First-principles data

| Formula | Space group | Case | Functional | Remark | Result |
|---|---|---|---|---|---|
| ordered BeTe0.25Se0.75 | I-42m | bands: hse06, direction: fastest, kelvin: 300, field: 100, length: 50, deformation: 1.22 | ensemble Monte Carlo (on r²SCAN's valleys corrected by HSE06, with an input set by hand) | with an input chosen by hand | electron mobility along the field by Monte Carlo 610 cm²/(V s) |
| spinel-type Li2MoO4(100) surface | - | - | DFT-PBEsol | - | surface energy 0.40 J/m2 |